Simulation summary

1. Al(dmap)Cl2 adsorbed on Al/Cu-terminated η2-CuAl(001) (axes b < c < a), dmap: 1-dimethylamino-2-propoxide: rev-vdW-DF2 (remark: this method missed its lab check) ΔE_ads (negative for stable adsorption) -2.01 eV, E_f vs. Al(s), CH₄(g), H₂O(g), NH₃(g), HCl(g) and H₂(g) -1.51 eV
2. atomic Cl adsorbed on Si-terminated TaSi2(10-12) precovered with 3.9 N(CH3)2 per nm², 1.53 nm² cell: rev-vdW-DF2 (remark: this method missed its lab check on clean surfaces) ΔE_ads (negative for stable adsorption) -3.48 eV, ΔE_ads relative to the clean surface (positive = weaker adsorption) 0.14 eV
3. CH₄ on the (101̄5) surface of ruthenium precovered with 7.4 CH₃ species per nm², 1.35 nm² surface supercell: r2SCAN+rVV10//rev-vdW-DF2 (remark: the same calculation in rev-vdW-DF2 missed its lab check on clean surfaces) ΔE_ads (negative for stable adsorption) -0.22 eV, ΔE_ads relative to the clean surface (positive = weaker adsorption) 0.22 eV
4. SiH₄ adsorbed on Si-terminated tetragonal WSi₂(112) precovered with 9.6 CO per nm², 1.24 nm² surface supercell: r2SCAN+rVV10//rev-vdW-DF2 (remark: the same calculation in rev-vdW-DF2 missed its lab check on clean surfaces; the surface itself rearranges; the layer rearranges into a lower form than its reference; the layer has a lower arrangement that the search missed; the search may have missed a lower arrangement of the layer; may include a further rebuilding of the surface; the layer is metastable) ΔE_ads (negative for stable adsorption) -0.21 eV, ΔE_ads relative to the clean surface (positive = weaker adsorption) 0.01 eV
5. (CH₃)₂NNH₂ on the (111) surface of iridium precovered with 7.8 NH species per nm², 1.03 nm² surface supercell: rev-vdW-DF2 (remark: this method missed its lab check on clean surfaces; the layer has a lower arrangement that the search missed) ΔE_ads (negative for stable adsorption) -0.77 eV
6. Co(EtCp)2 adsorbed on Si-terminated CoSi2(111) precovered with 6.1 Co per nm², 1.49 nm² cell: rev-vdW-DF2 (remark: this method missed its lab check on clean surfaces) ΔE_ads (negative for stable adsorption) -2.10 eV
7. O₂ on α-Al₂O₃(0001) after chlorination, with terminal Cl at 5.1/nm² and bridging OH at 5.1/nm², 0.73 intact molecules per nm²: HSE06-D3//r2SCAN+rVV10 (remark: not checked against measurements) binding energy to the surface (negative if bound) -0.07 eV
8. AlI₃/F-covered γ-TiAl(110) (Al-terminated, 17.5 F/nm²), 1.37 nm² surface supercell: optB88-vdW//rev-vdW-DF2 (remark: the same calculation in rev-vdW-DF2 missed its lab check on clean surfaces; the surface itself rearranges; the layer rearranges into a higher form than its reference, and a lower one may exist; it may split as it lands; the layer has a lower arrangement that the search missed; the search may have missed a lower arrangement of the layer; may include a further rebuilding of the surface) ΔE_ads (negative for stable adsorption) -1.50 eV
9. NbF₅ on NbSi₂(101̄2) with Si termination and an I precoverage of 5.2 per nm², 1.53 nm² surface supercell: optB88-vdW//rev-vdW-DF2 (remark: the same calculation in rev-vdW-DF2 missed its lab check on clean surfaces) ΔE_ads (negative for stable adsorption) -0.72 eV
10. NH₃ adsorbed on a (110) molybdenum surface already carrying 2.3 acetylacetonate groups per square nanometer, 1.75 nm² cell, acac: acetylacetonate: optB88-vdW//rev-vdW-DF2 (remark: the same calculation in rev-vdW-DF2 missed its lab check on clean surfaces; the layer has a lower arrangement that the search missed) ΔE_ads (negative for stable adsorption) -1.14 eV
11. MoCl₅ adsorbed on F-terminated Si(100)-(2×1) with one F per dimer atom, 0.85 intact molecules per nm²: ωB97M-V//r2SCAN+rVV10 (remark: not checked against measurements; at best metastable, as a reacted form is lower in r2SCAN+rVV10) binding energy to the surface (negative if bound) -0.82 eV
12. PF₃ adsorbed on Ru/Si-terminated CsCl-type RuSi(110) precovered with 12.3 Si per nm², 0.97 nm² surface supercell: RPBE//rev-vdW-DF2 (remark: the same calculation in rev-vdW-DF2 missed its lab check on clean surfaces) ΔE_ads (negative for stable adsorption) 0.31 eV, ΔE_ads relative to the clean surface (positive = weaker adsorption) 1.28 eV
13. CuI on Al-terminated theta-phase CuAl₂(001) with a preadsorbed CH₃ density of 6.8 × 10¹⁴ cm⁻², 1.46 nm² surface supercell: RPBE//rev-vdW-DF2 (remark: the same calculation in rev-vdW-DF2 missed its lab check on clean surfaces; the surface itself rearranges; the layer rearranges into a higher form than its reference, and a lower one may exist) ΔE_ads (negative for stable adsorption) -1.82 eV, ΔE_ads relative to the clean surface (positive = weaker adsorption) 0.74 eV
14. acetylacetone (enol) adsorbed on AlN(10-10), with one OH on each top Al and one H on each top N, 1.08 intact molecules per nm²: RPBE-D3//r2SCAN+rVV10 (remark: not checked against measurements; the surface is metastable, as it has a lower form) binding energy to the surface (negative if bound) -0.56 eV
15. atomic N adsorbed on fluorinated anatase TiO2(001), with 4.7 terminal F per nm², coverage of 0.78 nm⁻²: ωB97M-V//r2SCAN+rVV10 (remark: not checked against measurements; the real surface's reconstruction is left out; a bond of the surface opens) binding energy to the surface (negative if bound) -1.62 eV, adsorption energy with respect to 1/2 N₂(g) 3.39 eV
16. CF₂ on the bare 4H-SiC(112̄0) surface, 0.93 intact molecules per nm²: RPBE-D3//r2SCAN+rVV10 (remark: the same calculation in r2SCAN+rVV10 missed its lab check; at best metastable, as a reacted form is lower in r2SCAN+rVV10) binding energy to the surface (negative if bound) -2.73 eV
17. SF₆ adsorbed on α-cristobalite SiO₂(101) with 4.9 F per nm², 0.61 intact molecules per nm²: HSE06-D3//r2SCAN+rVV10 (remark: not checked against measurements) binding energy to the surface (negative if bound) -0.23 eV
18. aniline adsorbed on hydroxylated monoclinic ZrO2(001), with 7.5 bridging OH per nm², 0.93 intact molecules per nm²: HSE06-D3//r2SCAN+rVV10 (remark: not checked against measurements) binding energy to the surface (negative if bound) -1.28 eV
19. EtOH adsorbed on β-Si3N4(10-10) with 4.5 NH2 and 4.5 NH per nm², 0.76 intact molecules per nm²: r2SCAN+rVV10 (remark: not checked against measurements) binding energy to the surface (negative if bound) -0.76 eV
20. atomic N adsorbed on GaN(10-10), with one F on each top Ga and one H on each top N, coverage of 1.01 nm⁻²: HSE06-D3//r2SCAN+rVV10 (remark: not checked against measurements; at best metastable, as a reacted form is lower in r2SCAN+rVV10; a bond of the surface opens) binding energy to the surface (negative if bound) -1.07 eV, adsorption energy with respect to 1/2 N₂(g) 3.83 eV
21. C₂H₄ adsorbed on freestanding monolayer h-BN, 0.74 intact molecules per nm²: r2SCAN+rVV10 (remark: not checked against measurements) binding energy to the surface (negative if bound) -0.19 eV
22. RuCp2 adsorbed on hydroxylated tetragonal SrTiO3(001), SrO-ended, with 3.3 OH that bridge two Sr and 3.3 lattice OH per nm², coverage 0.83 per nm², intact: r2SCAN+rVV10 in VASP (remark: not checked against measurements; the real surface's reconstruction is left out; the surface is metastable, as it has a lower form) binding energy to the surface (negative if bound) -0.82 eV
23. SiH3(NMe2) adsorbed on hydroxylated MgO(111), with 13.1 bridging OH per nm², 1.09 intact molecules per nm²: r2SCAN+rVV10 (remark: not checked against measurements) binding energy to the surface (negative if bound) -0.46 eV
24. H₂ adsorbed on the Si-terminated (111) face of C54-type TiSi₂ after preadsorption of 17.6 H atoms per nm², 1.36 nm² surface supercell: RPBE//rev-vdW-DF2 (remark: the same calculation in rev-vdW-DF2 missed its lab check on clean surfaces; the surface itself rearranges; the layer has a lower arrangement that the search missed; the search may have missed a lower arrangement of the layer; may include a further rebuilding of the surface) ΔE_ads (negative for stable adsorption) 0.01 eV, ΔE_ads relative to the clean surface (positive = weaker adsorption) 0.00 eV
25. W(CO)₆ on pristine cubic (bixbyite) Y₂O₃(111), 0.52 intact molecules per nm²: r2SCAN+rVV10 (remark: not checked against measurements) binding energy to the surface (negative if bound) -2.13 eV
26. Si₂H₆ adsorbed on an IrSi(011) slab (axes b < a < c), Si-terminated and precovered with 7.6 Si per nm², 1.57 nm² surface supercell: optB88-vdW//rev-vdW-DF2 (remark: the same calculation in rev-vdW-DF2 missed its lab check on clean surfaces) ΔE_ads (negative for stable adsorption) -0.51 eV
27. CF₂ adsorbate on the clean (110) surface of niobium, 0.81 intact molecules per nm²: vdW-DF2 (remark: the same calculation in r2SCAN+rVV10 missed its lab check; at best metastable, as a reacted form is lower in r2SCAN+rVV10) binding energy to the surface (negative if bound) -2.20 eV
28. SiH2Cl2 adsorbed on Co/Si-terminated CoSi(100) precovered with 4.3 PF3 per nm², 1.17 nm² cell: optB88-vdW//rev-vdW-DF2 (remark: the same calculation in rev-vdW-DF2 missed its lab check on clean surfaces) ΔE_ads (negative for stable adsorption) -0.90 eV
29. HI adsorbed on Si-terminated Mo3Si(110) precovered with 6.7 I per nm², 1.35 nm² cell: r2SCAN+rVV10//rev-vdW-DF2 (remark: the same calculation in rev-vdW-DF2 missed its lab check on clean surfaces) ΔE_ads (negative for stable adsorption) -0.30 eV
30. CHF₃-adsorbed hydroxylated m-HfO₂ (001) surface, 7.6 bridging OH groups/nm², 0.95 intact molecules per nm²: RPBE-D3//r2SCAN+rVV10 (remark: not checked against measurements) binding energy to the surface (negative if bound) -0.25 eV
31. AlEt3 adsorbed on hydroxylated β-Ga2O3(010), with 5.8 terminal OH and 5.8 bridging OH per nm², 0.73 intact molecules per nm²: r2SCAN+rVV10 (remark: not checked against measurements; counts from the monomer, though the vapour can be largely dimers) binding energy to the surface (negative if bound) -1.79 eV
32. TaCl₅* on bixbyite In₂O₃(111) fluorinated with 3.4 bridging F per nm², 0.56 intact molecules per nm²: rev-vdW-DF2//r2SCAN+rVV10 (remark: not checked against measurements; a bond of the surface opens) binding energy to the surface (negative if bound) -1.68 eV